First-principles data

Within r2SCAN on HSE06 geometries, a Si-on-Hf substitution in HZO (HfZrO4) in Pc (polar orthorhombic phase, Hf and Zr in alternate (001) planes, charge +1, spin 1/2, about C1 symmetry, nucleus: Zr with 7 O at 2.10 to 2.22 Å, 2.14 Å from the atom with the most spin) (remark: the isotropic part is numerically unsure by about 3 MHz; the isotropic part lacks core polarization; in a test radical the isotropic part was over 25% off the all-electron value) is found to have an isotropic ⁹¹Zr hyperfine coupling a of 7.98 MHz.
Within PBEsol on HSE06 geometries, an Al-on-Zr substitution in monoclinic zirconia (charge 0, spin 1/2, about C1 symmetry, nucleus: Zr with 7 O at 2.04 to 2.30 Å, 4.77 Å from the atom with the most spin) (remark: a lower, rearranged state exists; the isotropic part is numerically unsure by about 3 MHz; the isotropic part lacks core polarization) is found to have an isotropic ⁹¹Zr hyperfine coupling a of 0.99 MHz.